Calculated properties

BeCdMgSSe2 (Pmm2), 1 + 1 superlattice | CAM-B3LYP | calculated Eg: 5.46 eV
Hf2TaNbCr8 (P-4m2), 1 + 1 superlattice | r2SCAN meta-GGA | calculated Eg: 0.00 eV